Task: estimate the r2SCAN result for Co4HfIn [F-43m].
Answer: dip position in the reflection spectrum 390 nm and dip reflectance 50 %

Task: estimate the r²SCAN+rVV10 result for HfSbSe4 [C2/m].
Answer: dip position in the reflection spectrum 430 nm and dip reflectance 28 %

Q: What does r2SCAN give for BaPt [P6_3/mmc]?
A: The dip position in the reflection spectrum is 530 nm and the dip reflectance is 30 %.

Task: estimate the r2SCAN result for CaNi2Si [P6_3/mmc].
Answer: dip position in the reflection spectrum 550 nm and dip reflectance 43 %

Q: What does r2SCAN give for AlFe2W [P4/mmm]?
A: The dip position in the reflection spectrum is 420 nm and the dip reflectance is 46 %.

Q: What does r2SCAN give for CuAmSe2 [P3m1]?
A: The dip position in the reflection spectrum is 540 nm and the dip reflectance is 19 %.

Task: estimate the r2SCAN result for TaNb6Ge [R-3m].
Answer: dip position in the reflection spectrum 440 nm and dip reflectance 49 %

Q: What does r2SCAN give for Cu6AuSi2 [C2/m]?
A: The dip position in the reflection spectrum is 450 nm and the dip reflectance is 52 %.